3C-silicon carbide, Fe substitutional on C (Fe_C), q = +2, spin moment 2 μB, Fe relaxed off-site into an interstitial-vacancy-like configuration, without phonon-carrier scattering | r2SCAN + T-matrix and Boltzmann transport (remark: this method missed its lab check on dopants that give free carriers; the defect's scattering is probably a little low; leaves out scattering by the defect's spin or reorientation; may not be converged in the phonon mesh) | defect concentration for a 10% reduction in lattice thermal conductivity at room temperature: 2.1e+18 cm^-3 | defect concentration for a 50% reduction in lattice thermal conductivity at room temperature: 4.4e+19 cm^-3